AlMg₂Na₂O₁₂P₃ (space group Ibca, #73) (element: Mg) was studied in a learned potential, harmonic, on a structure that the potential relaxed and DFT didn't, where its lowest Γ-point optical phonon frequency from a machine-learned potential (negative if imaginary) equals -62 cm-1, its MLIP highest zone-center phonon frequency without the non-analytical correction equals 1195 cm-1, its lowest cell-doubling zone-boundary phonon frequency (MLIP, imaginary modes shown as negative) equals -65 cm-1, its largest imaginary phonon frequency from a machine-learning potential (given as negative, 0 if none) equals -65 cm-1 and its MLIP maximum phonon frequency equals 1216 cm-1.

CuGd₂O₆Ti (space group P2₁/c, #14) was studied in r2SCAN+U, where its computed minimum vertical gap between the valence and conduction bands equals 1.84 eV.

Lu₅N₈TiZr₂ (space group C2/m, #12) was studied in r2SCAN, for the best-conducting or the mean polarisation, where its lowest plasmon excitation energy (polarization-averaged or polarized along the best-conducting direction) equals 1.95 eV.

Within Meep, on r2SCAN+rVV10, Ag₂BiLi₄Sb (space group P4̄m2, #115) is found to have a WGP ER (λ = 365 nm) of 48.9 dB and a WGP transmittance at 365 nm of 59 %.

Mn3Co3Ge2As (space group P-62m) was studied in r2SCAN meta-GGA, where its mass density equals 8.03 g/cm^3, its decomposition energy (negative if stable) equals 60 meV per atom, its atomisation energy per atom equals 4.07 eV atom⁻¹ and its N(EF) equals 0.38 per eV per atom.

BiCs₃ (space group Fm3̄m, #225) was studied in r2SCAN+rVV10, where its B0 equals 12 GPa.

CoNi₂Si₆ (space group Immm, #71) was studied in r2SCAN meta-GGA, where its mass density equals 5.01 g/cm^3, its decomposition energy (negative if stable) equals -3 meV per atom, its atomisation energy per atom equals 5.09 eV atom⁻¹ and its N(EF) equals 0.12 per eV per atom.

GeNiO₆Y₂ (space group P2₁/c, #14) was studied in r2SCAN+U, where its formation energy per atom equals -2.9 eV atom⁻¹.

Ca3Pd (space group Pnma) was studied in r2SCAN meta-GGA, where its volume equals 31 Å³/atom.

Pb4Sn2TaAsO13 (space group Pmn21) was studied in r2SCAN meta-GGA, where its mass density equals 8.84 g/cm^3, its decomposition energy (negative if stable) equals 40 meV per atom and its atomisation energy per atom equals 4.92 eV atom⁻¹.

Within r2SCAN meta-GGA, NaBiS2 (space group R-3m) is found to have an εs of 50.

Ba2C3 (space group C2/m) was studied in r2SCAN+rVV10, where its computed minimum vertical gap between the valence and conduction bands equals 0.38 eV.

HNb₁₁Tc₆ (space group I4̄m2, #119) was studied in r2SCAN meta-GGA, where its formation energy per atom equals -0.3 eV atom⁻¹.

Within r2SCAN meta-GGA, B₂KO₆Ta (space group R3̄c, #167) (treated as non-magnetic) is found to have a volume of 13 Å³/atom.

ScSnTe (space group P4/nmm, #129) was studied in r2SCAN meta-GGA, where its formation energy per atom equals -0.9 eV atom⁻¹.

BaPd (space group Pm3̄m, #221) was studied in r2SCAN meta-GGA, where its net magnetization equals 0.0 μB per atom.